Calculated properties

crystal & symmetry & method & result \\
\hline
Pd8Ti2Sb & C2/m, monoclinic & r2SCAN meta-GGA & ρ × λ (worst axis) 27.8 ×10⁻¹⁶ Ω m² \\
Bi2Pd6Ca & P-3m1, trigonal & r2SCAN meta-GGA & interband part of Im ε(ω) at a photon energy of 0.5 eV 38; interband part of Im ε(ω) at a photon energy of 0.75 eV 37; interband part of Im ε(ω) at a photon energy of 1 eV 28; interband part of Im ε(ω) at a photon energy of 1.25 eV 23; interband part of Im ε(ω) at a photon energy of 1.5 eV 20; interband part of Im ε(ω) at a photon energy of 2 eV 15 \\